Simulation summary

crystal; symmetry; case; method; average DOS within approximately ±0.4 eV of the Fermi level [states/eV per atom]
LaY3Se4; Pm-3m; Zr substituting for La, 1 in 4; DFT (r2SCAN); 0.531
titanium silicide TiSi; Cmmm; neutral titanium vacancy defect, 32-atom cell; DFT-PBEsol; 0.644
NbSiC₂; P3m1; niobium-site zirconium (site 3 of 3), 1 in 9; DFT (r2SCAN); 0.318
Ta3Nb2WC6; P-62m; -; r2SCAN+rVV10; 0.679